Simulation summary

formula  symmetry  system  functional  remark  result
InGaZnO₄  P2/m  point defect Nb(Ga), Ga and Zn ordered in rows, charge +2, atom: Zn with 4 O at 1.93 to 2.05 Å, 3.3 Å from the defect  r2SCAN ΔSCF  such values missed their lab check, which had only other elements  change in zinc 2p binding energy from its perfect-crystal value 0.88 eV; Zn 2p initial-state CLS vs. defect-free bulk 0.93 eV; final-state term of the Zn 2p CLS (referenced to the defect-free bulk) -0.05 eV
amorphous In-Ga-Zn-O (In:Ga:Zn = 1:1:4)  -  Zn atom (neighbours O at 1.91, 2.02 and 2.03 Å; H at 1.67 Å; nearest metal Zn at 2.86 Å; 1.67 Å from the defect) at an O vacancy holding two H (charge 0; as two H on metals; the missing O was bonded to 1 Ga and 2 Zn; nearest metals Zn at 1.8 Å, Zn at 1.9 Å, Ga at 2.4 Å, Zn at 3.3 Å and Ga at 3.3 Å)  HSE06 ΔSCF on r2SCAN geometries  not checked against measurements; a learned potential made the glass  zinc 2p core-level binding energy minus its mean value in the film without defects 0.48 eV
amorphous In-Ga-Zn-O (In:Ga:Zn = 1:1:2)  -  Zn atom (neighbours O at 1.88, 1.91 and 2.00 Å; H at 1.80 Å; nearest metal In at 3.05 Å; 1.8 Å from the defect) at an O vacancy holding two H (charge +2; as one H on metal and a hydroxyl; the missing O was bonded to 1 In, 1 Ga and 2 Zn; nearest metals In at 2.0 Å, Zn at 2.2 Å, Zn at 2.4 Å, Ga at 2.6 Å and Zn at 3.5 Å)  LAK ΔSCF on r2SCAN geometries  not checked against measurements; a learned potential made the glass; includes a lasting rearrangement of the glass; without the cell's charged background, about 0.2 eV higher per unit of positive charge  zinc 2p core-level binding energy minus its mean value in the film without defects 0.45 eV
amorphous In-Zn oxide (In:Zn = 1:3)  -  Zn atom (neighbours O at 1.83, 1.84 and 2.00 Å; nearest metal Zn at 2.94 Å; 2.37 Å from the defect) at an O vacancy (charge +2; the missing O was bonded to 4 Zn; nearest metals Zn at 2.4 Å, Zn at 2.5 Å, Zn at 2.6 Å, Zn at 2.6 Å and Zn at 3.3 Å)  r2SCAN ΔSCF  not checked against measurements; a learned potential made the glass; includes a lasting rearrangement of the glass; without the cell's charged background, about 0.2 eV higher per unit of positive charge  zinc 2p core-level binding energy minus its mean value in the film without defects 0.51 eV
amorphous In-Ga-Zn oxide (In:Ga:Zn = 1:3:2)  -  Zn atom (neighbours O at 2.01, 2.04, 2.05, 2.19 and 2.33 Å; nearest metal Zn at 2.93 Å; 2.93 Å from the defect) at interstitial H (charge +1; as a hydroxyl; nearest metals Ga at 2.4 Å, Zn at 2.5 Å, Zn at 2.8 Å, Zn at 2.9 Å and Zn at 2.9 Å)  LAK ΔSCF on r2SCAN geometries  not checked against measurements; a learned potential made the glass; without the cell's charged background, about 0.2 eV higher per unit of positive charge  zinc 2p core-level binding energy minus its mean value in the film without defects 0.56 eV